Computed values

r2SCAN+U predicts that KCo2F6 [P21/m] has a volume of 13.7 Å³ per atom.